Computed values

K2GeBr6 in P4/mnc
functional: r²SCAN
formation enthalpy: -1.34 eV per atom

Cu2In2SSe3 in C2
functional: RPBE
remark: doubtful: it includes the strain energy of another functional's geometry
formation enthalpy: -0.41 eV per atom

GaLi₅N₂Te in P4/mmm
functional: PET-OMat-S (machine-learned potential)
formation enthalpy: -0.50 eV per atom

HgNdMgNa in F4̄3m
functional: MS2
remark: not the ground state
formation enthalpy: -0.08 eV per atom

NiCoTa₂Si₂ in R3m
functional: GGA-PBEsol
formation enthalpy: -0.53 eV per atom

Al₈ZrCa in C2/m
functional: GGA-PBEsol
formation enthalpy: -0.13 eV per atom

Sn₅CdMg₂O₈ in Pm
functional: rev-vdW-DF2
formation enthalpy: -1.65 eV per atom

WTi₂N₃ in Immm
functional: AM05
formation enthalpy: -1.49 eV per atom